Simulation summary

At the HISS level, Sn on Hf's site next to interstitial H in monoclinic HfO2 (space group P21/c) (net spin 0 μB at charge +1 and 1 μB at charge 0) (remark: one charge is never the lowest (negative U); the host also self-traps holes; such values missed their lab check) shows an emission width at 0 K (hole capture at charge 0) of 0.65 eV.
According to PBEsol, cobalt incorporated on the indium sublattice in rhombohedral indium gallium zinc oxide (ZnInGaO<sub>4</sub>) (space group R3m) (modeled as ordered, net defect charge +1 e, total spin 1/2) (remark: its small supercell probably lowers the symmetry; sensitive to a small gap between the defect's levels) has an on-site force constant of Co (softest direction) of 19.2 eV/Å², an on-site force constant of Co (intermediate direction) of 25.1 eV/Å² and an on-site force constant of Co (stiffest direction) of 25.5 eV/Å².
According to PBEsol on HSE06 geometries, Zr on Ga's site in zinc-blende GaAs (space group F-43m) (charge 0, spin 1/2, about D2 symmetry, nucleus: As with 3 Ga at 2.44 to 2.45 Å and 1 Zr at 2.61 Å, 2.61 Å from the atom with the most spin, mean of 4 alike) has a quadrupole coupling eQVzz/h of ⁷⁵As of -103 MHz and a net spin on the atom (in its Voronoi cell) of 0.023 electrons.
At the LDA level, wurtzite GaN with Sr on 8.33% of the cation sites and Hf on 8.33% of the cation sites (stress-free, one quasi-random Ga40Sr4Hf4N48 cell, uniform polarization reversal through the layered hexagonal structure) (remark: not checked against measurements) shows a switching barrier of 368.2 meV per formula unit, an energy of the reversed state relative to the start, with the dopants left in place of 19.5 meV per formula unit and a spontaneous polarization (half the charge switched along c) of 125.4 μC/cm².
According to harmonic transition-state theory on r2SCAN+rVV10//rev-vdW-DF2, the reaction Ru(CH2CHCHCH2)(PhEt)* → Ru(PhEt)* + CH2CHCHCH2* on Ru(0001) precovered with 7.5 CO per nm² (1.59 nm² cell, PhEt: ethylbenzene) (remark: the same calculation in rev-vdW-DF2 missed its lab check on clean surfaces' barriers; a lower path may have been missed; only an estimate, as no saddle converged; may be too fast, as any rise to the separated fragments isn't counted) has a log10 of the reaction probability per collision from the gas (300 °C, if the layer doesn't block it) of -0.4.
At the HISS level, an In dangling bond (backed by two As and one O) with added F near the interface of Al2O3 on In-terminated InAs(001) (0.5 Å into the InAs from interface 2, the lower cation-terminated (001) face of InAs against Al2O3) (remark: one site in one model; a nearby site is lower; a lower state of another sort isn't counted; the site was built around H, so may be tight; a lower structure may be missing; the passivant also bonds to other atoms; includes a wider rearrangement of the stack; not checked against measurements) shows a passivation reaction energy (negative if exothermic) exchanging atoms with F2 molecules (Fermi level at mid-gap of InAs) of -3.56 eV and a passivation reaction energy (negative if exothermic) from HF, releasing 1/2 H2 (Fermi level at mid-gap of InAs) of -0.52 eV.
At the r2SCAN+rVV10 with HSE06 band edges level, iron in an interstitial position in cristobalite-like germanium diselenide (space group I-42d) (remark: a lower state may be missing; less sure for a partly filled d or f shell) shows a transition level above valence band (+2/+1) of 0.69 eV, a transition level below conduction band (+2/+1) of 1.69 eV, a transition level above valence band (+1/-1) of 1.80 eV and a transition level below conduction band (+1/-1) of 0.58 eV.
According to TASK, O on N's site near the interface of Al2O3 on GaN(0001) (0.9 Å into the GaN from interface 1, the Ga face, (0001), of GaN against Al2O3) (remark: one site in one model; one charge is only metastable; the same calculation in HSE06 missed its lab check) has a transition level above valence band of GaN (+1/0) of 3.60 eV.
According to r2SCAN, an O atom (bonded to 2 In and 2 Ga; 3.01 Å from the defect) at an O vacancy (charge +2; the missing O was bonded to 2 In and 1 Ga; nearest metals In at 1.9 Å, In at 2.3 Å, Ga at 2.6 Å, Ga at 3.1 Å and In at 3.2 Å) in amorphous indium-gallium oxide (1:1 In:Ga) (remark: such values missed their lab check; a learned potential made the glass; the sign means little, as η is near 1) has a quadrupole coupling C_Q of ¹⁷O of 2.79 MHz and a field-gradient asymmetry η of 0.90.
At the r2SCAN level, an O atom (bonded to 3 Ga; 3.97 Å from the defect) at interstitial H (charge -1; as a hydroxyl; nearest metals Ga at 2.5 Å, Ga at 2.5 Å, Ga at 2.6 Å, Ga at 2.6 Å and Ga at 3.0 Å) in amorphous indium-gallium oxide (1:5 In:Ga) (remark: not checked against measurements; a learned potential made the glass; metals trap two of the electrons, and in HSE06 such forms are almost never as stable as charge +1; without the cell's charged background, about 0.2 eV higher per unit of positive charge; with the core hole its sign may differ) shows an initial-state O 1s binding-energy shift (relative to its element's mean in the defect-free film) of 0.38 eV and an initial-state O 1s binding-energy shift (relative to the same atom without the defect) of 0.12 eV.
According to rev-vdW-DF2, Re_4 supported on single-layer h-BN (lowest-lying isomer found, unreacted with the support) (remark: the same calculation in r2SCAN+rVV10 missed its lab check; the flat form isn't level) has a binding energy per atom against isolated adatoms (positive if bound) of 3.55 eV, an energy to detach one atom as an isolated adatom of 5.34 eV, an energy per atom relative to the bulk metal of 4.34 eV, a binding energy per atom against free atoms (positive if bound) of 3.74 eV and an energy to split into adsorbed clusters of 2 and 2 atoms of 5.18 eV.
According to PBEsol on r2SCAN+rVV10 geometries, an unsupported (010) nanosheet comprising 6 cationic layers of orthorhombic Pca21-ZrO<sub>2</sub> (polar axis along c, under -3% biaxial strain, clean surfaces) (remark: not checked against measurements; it may have no barrier to the lower form; only metastable) has a surface energy (mean of both faces, relative to the equally strained crystal) of 1.80 J/m², an energy relative to the bulk monoclinic (P21/c) phase without strain of 586.6 meV per cation and a magnitude of the difference between its faces' vacuum levels of 0.03 eV.
At the HSE06 level, a complex of gallium incorporated on the aluminum sublattice and lanthanum incorporated on the aluminum sublattice in alpha-alumina (space group R-3c) (charge +1, spin 1/2, about C1 symmetry, nucleus: O with 4 Al at 1.86 to 1.99 Å, 2.52 Å from the atom with the most spin) shows an isotropic ¹⁷O hyperfine coupling a of -6.06 MHz, an axial ¹⁷O hyperfine coupling b (A∥ = a + 2b) of -7.52 MHz, a quadrupole coupling eQVzz/h of ¹⁷O of 2.07 MHz, a field-gradient asymmetry η of 0.59, a net spin on the atom (in its Voronoi cell) of 0.040 electrons and a net s spin on the atom (in its PAW sphere) of 0.001 electrons.
According to r2SCAN ΔSCF on r2SCAN+rVV10 geometries, an In atom (in C2H6In; bonded to 2 C, and to 2 O of the surface) of the adsorbed product of the step O-H* + InMe3 → O-InMe2* + CH4 on hydroxylated (111) surface of bixbyite-type In<sub>2</sub>O<sub>3</sub> with a bridging OH coverage of 3.4 nm⁻² (coverage = 0.56/nm2) (remark: its lab check passed, but had no case like this; the product may have lower forms) has a core-level In 3d5/2 binding-energy shift (relative to the substrate's own line) of 0.51 eV, an initial-state part of the In 3d5/2 shift (relative to the substrate's own line) of 0.24 eV and a final-state (screening) part of the In 3d5/2 shift (relative to the substrate's own line) of 0.27 eV.
At the harmonic transition-state theory on optB88-vdW//rev-vdW-DF2 level, adsorbed cyclo[CH(SiI<sub>2</sub>)CHCHCHCH] → adsorbed cyclopentadienyl + adsorbed SiI<sub>2</sub> on NiSi(010), Ni/Si-terminated, axes b < a < c (remark: the same calculation in rev-vdW-DF2 missed its lab check on barriers; the barrier may be far too high, as the path may not begin at the reactant's lowest pose) shows a log10 of the backward rate constant in s⁻¹ (300 °C, per site at unit coverages) of 2.4.
According to transition-state theory with Eckart tunneling on PW6B95-D3(BJ)//ωB97X-D3(BJ), the gas-phase protolysis Si(CH3)(N(CH3)2)(NH2)2 + NH3 → Si(N(CH3)2)(NH2)3 + CH4 (remark: the same calculation in ωB97M-V missed its lab check on rates) has a log10 of the rate constant in cm³ molecule⁻¹ s⁻¹ (100 °C, high-pressure limit) of -39.8, a log10 of the rate constant in cm³ molecule⁻¹ s⁻¹ (200 °C, high-pressure limit) of -34.4, a log10 of the rate constant in cm³ molecule⁻¹ s⁻¹ (300 °C, high-pressure limit) of -30.9 and a log10 of the rate constant in cm³ molecule⁻¹ s⁻¹ (400 °C, high-pressure limit) of -28.3.
At the optB88-vdW on rev-vdW-DF2 geometries level, an ordered monolayer of the amine C8H19N (R-NH2 → RNH2*, R = octyl) on adsorbate-free θ-phase TaN(0001) with Ta as the top layer (coverage 3.84 molecules nm⁻², 2 per surface cell) (remark: not checked against measurements; noisy by about 0.05 eV) shows a work function of the uncoated surface of 5.26 eV.
At the r2SCAN+rVV10 level, the etch step (*Ge)2(*SiH)Ge• + CCl4(g) → (*Ge)2(*SiH)GeCl + CCl3(g) (the dangling bond taking Cl from CCl4) on Si0.5Ge0.5(100)-(2×1), with one H on each dimer atom (1.22 nm² cell) (remark: one random arrangement of the alloy; so low a frequency is only rough) shows a lower bound on the transition state's imaginary frequency of 91 cm-1.
At the RPBE on rescaled r2SCAN geometries level, a single N atom inserted into amorphous Ta<sub>50</sub>N<sub>32</sub>O<sub>18</sub> (one cell, highest saddle on the easiest endless route, nearby Ta at 1.95, 1.96, 2.02, 2.15 Å, excluding ZPE) (remark: not checked against measurements; exchange with the host's own atoms wasn't searched, and may be easier; for H in metallic glasses such barriers are mostly above the measured ones; a learned potential made the glass) shows an activation energy of permeation (per atom, from N2 gas) of 1.01 eV.
At the RPBE//r2SCAN+rVV10 level, the reaction O-Ti(OtBu)3* + H2O → O-Ti(OH)(OtBu)2* + tBuOH (co-reactant's ligand exchange; following O-H* + Ti(OtBu)4 → O-Ti(OtBu)3* + tBuOH; the grafted Ti is bonded to one O of the surface) on α-cristobalite SiO2(101) with 4.9 single silanols per nm² (1.63 nm² cell) (remark: r2SCAN+rVV10 missed its lab check on barriers; a higher saddle may lie on the way) shows an activation barrier (from the adsorbed state) of 0.97 eV, a transition-state energy (relative to the separated reactants) of 0.64 eV, a reverse barrier (from the adsorbed products) of 0.23 eV and an overall barrier (largest rise from any state to a later one, desorption included) of 0.97 eV.
At the DD-RSH-CAM level, palladium in an interstitial position in α-quartz germanium dioxide (space group P3<sub>1</sub>21) (remark: a lower state may be missing; less sure for a partly filled d or f shell; a charge may not be stable; the host's gap may be too wide; this method missed its lab check) shows a transition level above valence band (+1/0) of 6.59 eV, a transition level below conduction band (+1/0) of 1.79 eV, a transition level above valence band (0/-1) of 6.75 eV and a transition level below conduction band (0/-1) of 1.63 eV.
At the harmonic transition-state theory on rev-vdW-DF2 level, the reaction Si3H8* → SiH3SiH2* + SiH3* on Si-terminated tetragonal WSi2(112) precovered with 12.9 O per nm² (1.24 nm² cell) (remark: this method missed its lab check on clean surfaces' barriers; the surface itself rearranges; the layer rearranges into a higher form than its reference, and a lower one may exist; may include a further rebuilding of the surface; a lower path may have been missed; no saddle, and the path may rise further) shows a log10 of the backward rate constant in s⁻¹ (300 °C, per site at unit coverages) of -11.6 and a log10 of the reaction probability per collision from the gas (300 °C, if the layer doesn't block it) of -25.1.
According to r2SCAN on HSE06 geometries, ruthenium incorporated on the silicon sublattice in 4H-silicon carbide (space group P6<sub>3</sub>mc) (4H polytype, charge -1, spin 1/2, on the hexagonal site of Si, about Cs symmetry, nucleus: C with 3 Si at 1.83 Å and 1 Ru at 2.07 Å, 2.07 Å from the atom with the most spin) (remark: in a test radical the isotropic part was over 25% off the all-electron value) has an isotropic ¹³C hyperfine coupling a of 21.8 MHz and an axial ¹³C hyperfine coupling b (A∥ = a + 2b) of 7.56 MHz.
According to PBE0-D3(BJ)/SMD//B3LYP-D4, the aqueous cleavage of the Si-O bond of Si(CH<sub>2</sub>OH)(OH)<sub>2</sub>-OSiH<sub>3</sub> (a cluster model of a low-k film or a silane's monolayer) by H<sub>3</sub>PO<sub>4</sub> (3 additional explicit water molecules, 1 M etchant, associative mechanism) (remark: this method missed its lab check) has a Gibbs energy of the reactant complex relative to the separated reactants (25 °C) of 0.9 kJ/mol, a Gibbs energy of the first intermediate relative to the separated reactants (adduct, 25 °C) of 42.0 kJ/mol, a Gibbs energy of the second transition state relative to the separated reactants (H transfer, 25 °C) of 58.2 kJ/mol, a Gibbs energy of the second intermediate relative to the separated reactants (adduct, 25 °C) of 56.3 kJ/mol, a Gibbs energy of the third transition state relative to the separated reactants (Si-O breaks, 25 °C) of 59.7 kJ/mol and a Gibbs energy of the product complex relative to the separated reactants (25 °C) of 18.2 kJ/mol.